Calculated properties

[HISS] F on O's site in amorphous InGaZnO4 of low density (5.24 g/cm³), at an O site originally bonded to Ga at 1.91 Å, Zn at 1.95 Å, In at 2.17 Å (remark: a learned potential made the glass; not checked against measurements; one site in one model): reaction energy ΔE for V_O (charge 0) + ½F2 → filled site (charge +1) with EF at the conduction band minimum (negative if favourable) = -4.28 eV, reaction energy ΔE for V_O (charge +2) + ½F2 → filled site (charge +1) with EF at the conduction band minimum (negative if favourable) = -5.84 eV